DFT results

r2SCAN gives HfZr₂Ga₉ (P4/mmm, no. 123) an ε2 at 0.5 eV excluding the intraband (Drude) term of 58, an ε2 at 0.75 eV excluding the intraband (Drude) term of 44, an ε2 at 1 eV excluding the intraband (Drude) term of 37, an ε2 at 1.25 eV excluding the intraband (Drude) term of 29, an ε2 at 1.5 eV excluding the intraband (Drude) term of 20 and an ε2 at 2 eV excluding the intraband (Drude) term of 16.
r2SCAN predicts that ScCuIn (P6̄m2, no. 187) has an ε2 at 0.5 eV excluding the intraband (Drude) term of 7.6, an ε2 at 0.75 eV excluding the intraband (Drude) term of 11, an ε2 at 1 eV excluding the intraband (Drude) term of 32, an ε2 at 1.25 eV excluding the intraband (Drude) term of 29, an ε2 at 1.5 eV excluding the intraband (Drude) term of 20 and an ε2 at 2 eV excluding the intraband (Drude) term of 11.
r2SCAN gives Sr₃In₂Sn₂ (C2/m, no. 12) an ε2 at 0.5 eV excluding the intraband (Drude) term of 11, an ε2 at 0.75 eV excluding the intraband (Drude) term of 13, an ε2 at 1 eV excluding the intraband (Drude) term of 12, an ε2 at 1.25 eV excluding the intraband (Drude) term of 13, an ε2 at 1.5 eV excluding the intraband (Drude) term of 18 and an ε2 at 2 eV excluding the intraband (Drude) term of 16.
r2SCAN predicts that Sr₂Mg₆Ag₃ (P6̄2m, no. 189) has an ε2 at 3 eV excluding the intraband (Drude) term of 3.0 and an ε2 at 5 eV excluding the intraband (Drude) term of 1.6.
r2SCAN gives Co₇Ir (Fm3̄m, no. 225) an ε2 at 0.5 eV excluding the intraband (Drude) term of 57, an ε2 at 0.75 eV excluding the intraband (Drude) term of 46, an ε2 at 1 eV excluding the intraband (Drude) term of 46, an ε2 at 1.25 eV excluding the intraband (Drude) term of 36, an ε2 at 1.5 eV excluding the intraband (Drude) term of 32 and an ε2 at 2 eV excluding the intraband (Drude) term of 24.
r2SCAN gives Pt₃Cu₄ (Imm2, no. 44) an ε2 at 3 eV excluding the intraband (Drude) term of 11 and an ε2 at 5 eV excluding the intraband (Drude) term of 5.1.
r2SCAN predicts that CaYAg6 (C2/m) has an ε2 at 0.5 eV excluding the intraband (Drude) term of 96, an ε2 at 0.75 eV excluding the intraband (Drude) term of 48, an ε2 at 1 eV excluding the intraband (Drude) term of 32, an ε2 at 1.25 eV excluding the intraband (Drude) term of 19, an ε2 at 1.5 eV excluding the intraband (Drude) term of 10 and an ε2 at 2 eV excluding the intraband (Drude) term of 7.4.
r2SCAN gives Ca₃NiZn₃ (C2/m, no. 12) an ε2 at 0.5 eV excluding the intraband (Drude) term of 84, an ε2 at 0.75 eV excluding the intraband (Drude) term of 42, an ε2 at 1 eV excluding the intraband (Drude) term of 31, an ε2 at 1.25 eV excluding the intraband (Drude) term of 22, an ε2 at 1.5 eV excluding the intraband (Drude) term of 19 and an ε2 at 2 eV excluding the intraband (Drude) term of 11.